compound  case  method  remark  e²qQ/h of ²⁷Al [MHz]  net unpaired spin inside the atomic Voronoi polyhedron [electrons]
AlN  Na-on-Al substitution, charge +2, spin 1, about C3v symmetry, nucleus: Al with 4 N at 1.87 to 1.91 Å, 3.25 Å from the atom with the most spin, mean of 3 alike  PBEsol on HSE06 geometries  the ground state is unsure; may be spin-contaminated  4.59  -0.001
sapphire (Al2O3)  pair made of a Ge-on-Al substitution and a Mg-on-Al substitution, charge -1, spin 1/2, about C3 symmetry, nucleus: Al with 6 O at 1.84 to 1.99 Å, 3.5 Å from the atom with the most spin, mean of 3 alike  PBEsol on HSE06 geometries  this charge is never the stable one  2.19  0.003